1. Zn3InGaO6 in R3m, Sn substituting for In, 1 in 4: DFT (PBEsol) (remark: doubtful) energy of substitution 0.32 eV